{"formula": "cubic diamond (carbon)", "case": "(B_{C}–S_{C}) defect complex, charge 0, spin 1/2, about Cs symmetry, nucleus: S with 3 C at 1.70 to 1.76 Å and 1 B at 1.72 Å, part of the defect and with the most spin", "xc": "HSE06 hybrid DFT", "remark": "the isotropic part lacks core polarization", "isotropic hyperfine parameter a for ³³S [MHz]": 80.1, "uniaxial hyperfine constant (A∥ − a)/2 of sulfur-33 [MHz]": 28.3}
{"formula": "silicon-I", "case": "(S_{Si}–F_{i}) defect complex, charge 0, spin 1/2, about Cs symmetry, nucleus: S with 3 Si at 2.31 Å and 1 F at 2.47 Å, part of the defect, 2.31 Å from the atom with the most spin", "xc": "DD-PBE0 on HSE06 geometries", "remark": "probably depends on the cell's size; sensitive to the k-mesh; the isotropic part lacks core polarization", "isotropic hyperfine parameter a for ³³S [MHz]": 94.6, "uniaxial hyperfine constant (A∥ − a)/2 of sulfur-33 [MHz]": 3.22}
{"formula": "B4 zinc oxide", "case": "(Na_{Zn}–S_{O}) defect complex, charge 0, spin 1/2, about C3v symmetry, nucleus: S with 3 Zn at 2.28 Å and 1 Na at 2.60 Å, part of the defect and with the most spin", "xc": "PBEsol on HSE06 geometries", "remark": "this charge is never the stable one; not a gapped ground state in this method; the isotropic part lacks core polarization", "isotropic hyperfine parameter a for ³³S [MHz]": 9.38, "uniaxial hyperfine constant (A∥ − a)/2 of sulfur-33 [MHz]": 27.5}
{"formula": "monoclinic HfO2", "sg": "P21/c", "case": "F on O's site next to S on O's site, charge 0, spin 1/2, on the O site with 3 Hf at a mean 2.08 Å and the O site with 3 Hf at a mean 2.08 Å, about C1 symmetry, nucleus: S with 4 Hf at 2.40 to 3.03 Å, 1 F at 2.63 Å and 2 O at 2.73 to 2.75 Å, part of the defect, 2.4 Å from the atom with the most spin", "xc": "PBEsol on HSE06 geometries", "remark": "this charge is never the stable one; the isotropic part lacks core polarization", "isotropic hyperfine parameter a for ³³S [MHz]": -2.66, "uniaxial hyperfine constant (A∥ − a)/2 of sulfur-33 [MHz]": 0.52}
{"formula": "zinc-blende GaAs", "sg": "F-43m", "case": "S on As's site next to a vacancy of Ga, charge 0, spin 1, about Cs symmetry, nucleus: S with 3 Ga at 2.37 Å, part of the defect, 4.01 Å from the atom with the most spin", "xc": "r²SCAN on HSE06 geometries", "remark": "the ground state is unsure; the isotropic part lacks core polarization", "isotropic hyperfine parameter a for ³³S [MHz]": 0.21, "uniaxial hyperfine constant (A∥ − a)/2 of sulfur-33 [MHz]": -0.26}
{"formula": "alpha-quartz SiO2", "sg": "P3221", "case": "Al on Si's site next to S on O's site, charge 0, spin 1/2, about C1 symmetry, nucleus: S with 1 Si at 2.12 Å and 1 Al at 2.33 Å, part of the defect and with the most spin", "xc": "r²SCAN on HSE06 geometries", "remark": "the isotropic part lacks core polarization", "isotropic hyperfine parameter a for ³³S [MHz]": 50.8, "uniaxial hyperfine constant (A∥ − a)/2 of sulfur-33 [MHz]": 78.5}